DFT results

Calculations on the gas-phase ligand exchange NiCl2 + GeH4 → NiHCl + GeH3Cl with ωB97X-D3(BJ) yield a Ni-H distance (new bond in the first product) of 1.52 Å, a Ni-H Mayer bond order (new bond in the first product) of 0.96, a Hirshfeld charge on the Ni in the first product of 0.42 e, a Ge-Cl distance (new bond in the second product) of 2.15 Å, a Ge-Cl Mayer bond order (new bond in the second product) of 1.01 and a Hirshfeld charge on the Ge in the second product of 0.33 e.